Calculated properties

1. fluorite CaF2, -1% uniaxial strain parallel to [111]: WC computed band-gap energy 7.20 eV [experiment: unstrained CaF2 (Fm-3m): band gap = 12.6 eV]
2. Zr2CoPtSi2 (C2/m): HISS computed band-gap energy 0.00 eV
3. CaPdGe (P21/c, No. 14): DFT-HSE06 computed band-gap energy 0.00 eV
4. Zr3VO (Cmcm, No. 63), ferromagnetic: DFT-HSE06 computed band-gap energy 0.00 eV
5. Cu4Cd2SiGeS8 (Amm2, No. 38): DFT-HSE06 computed band-gap energy 1.96 eV
6. NiAu2 (Cmcm, No. 63): DFT-r2SCAN computed band-gap energy 0.00 eV
7. W2Mo2Se3Te5 (Cm, No. 8), at 4 gigapascals: r²SCAN+rVV10 computed band-gap energy 0.66 eV
8. BeHg3S4 (P-43m): DFT (LDA) computed band-gap energy 0.41 eV
9. Te2SeSO8 (Cm, No. 8), uniaxial strain ∥ [010]: +1%, transverse dimensions constant: DFT-r2SCAN computed band-gap energy 3.18 eV
10. RbSbSeTe (R3m), on the lattice of KSbSeTe: B3PW91 computed band-gap energy 1.69 eV
11. Na4K2I5Cl (C2/m), +1.2% shear strain between [010] and [001]: WC (remark: doubtful: the differences between the cells may be largely numerical noise or rounding) computed band-gap energy 3.56 eV
12. MnTiF6 (Fm-3m, No. 225), biaxially strained by -1.5% in the (111) plane, cell otherwise fixed: DD-r²SCANH computed band-gap energy 5.38 eV